HSE06 gives Nb5Mo3 in P4/mmm (at 1.5 GPa) (remark: without LO-TO splitting) a highest optical phonon frequency at Γ of 260 cm^-1.
WC gives Hf2RuCu in Fm-3m (-0.8% uniaxial deformation along [110]) a theoretical band gap Eg of 0.00 eV.